{"compound": "triclinic ZrBr₂ (zirconium dibromide)", "space_group": "P1̄", "method": "r2SCAN+rVV10 and HSE06", "static k value": 7.8}
{"compound": "triclinic BaSiTe₃", "space_group": "P1̄", "method": "r2SCAN and r2SCAN+rVV10", "static k value": 24.4}
{"compound": "RbBe2F5", "space_group": "C2", "method": "r2SCAN meta-GGA", "static k value": 4.5}
{"compound": "tetragonal BeAl₂SiN₄", "space_group": "I4̄2m", "method": "r2SCAN meta-GGA", "static k value": 8.6}
{"compound": "BiAuO3", "space_group": "Pbcm", "method": "r2SCAN meta-GGA", "static k value": 26.8}
{"compound": "wittichenite (BiCu₃S₃)", "method": "r2SCAN meta-GGA", "static k value": 14.0}
{"compound": "BaLuCuFeO5", "space_group": "P4mm", "method": "r2SCAN+U and HSE06", "static k value": 17.9}
{"compound": "monoclinic sodium iron oxide (Na₃Fe₅O₉)", "space_group": "C2/c", "method": "r2SCAN+U and HSE06", "static k value": 9.9}
{"compound": "rhombohedral rubidium samarium sulfide (RbSmS₂)", "space_group": "R3̄m", "method": "r2SCAN and r2SCAN+rVV10", "static k value": 11.6}
{"compound": "ZrVSi2O7", "space_group": "C2", "method": "r2SCAN+U and HSE06", "static k value": 9.1}
{"compound": "Nb3TeI7", "space_group": "P3m1", "method": "r2SCAN and r2SCAN+rVV10", "static k value": 9.8}
{"compound": "rhombohedral ordered ZnTe₀.₂₅Se₀.₇₅", "space_group": "R3m", "method": "r2SCAN and r2SCAN+rVV10", "static k value": 9.8}
{"compound": "gamma-Bi₂MoO₆", "method": "r2SCAN meta-GGA", "static k value": 40.2}
{"compound": "MnSiN2", "space_group": "Pna21", "method": "r2SCAN and HSE06", "static k value": 9.8}
{"compound": "triclinic rubidium tin oxide (Rb₄SnO₄)", "space_group": "P1̄", "method": "r2SCAN meta-GGA", "static k value": 8.0}
{"compound": "Ca₃PCl₃ perovskite", "method": "r2SCAN and r2SCAN+rVV10", "static k value": 9.1}
{"compound": "orthorhombic barium yttrium indium sulfide (Ba₂YInS₅)", "space_group": "Cmc2₁", "method": "r2SCAN and r2SCAN+rVV10", "static k value": 12.7}
{"compound": "rhombohedral perovskite cesium germanium triiodide", "method": "r2SCAN and r2SCAN+rVV10", "static k value": 17.0}
{"compound": "tetragonal manganese iron fluoride (MnFe₂F₆)", "space_group": "P4₂/mnm", "method": "r2SCAN+U and HSE06", "static k value": 7.1}
{"compound": "Zn(N3)2", "space_group": "P21/c", "method": "r2SCAN and r2SCAN+rVV10", "static k value": 5.5}
{"compound": "cadmium metagermanate ilmenite", "method": "r2SCAN meta-GGA", "static k value": 12.5}
{"compound": "Sr2NbMoO6", "space_group": "C2/m", "method": "r2SCAN+U and HSE06", "static k value": 22.5}
{"compound": "monoclinic barium calcium antimonide (Ba₂Ca₃Sb₄)", "space_group": "P2₁/c", "method": "r2SCAN and r2SCAN+rVV10", "static k value": 19.5}
{"compound": "tetragonal magnesium beryllium sulfide (MgBeS₂)", "space_group": "I4̄2d", "method": "r2SCAN meta-GGA", "static k value": 7.2}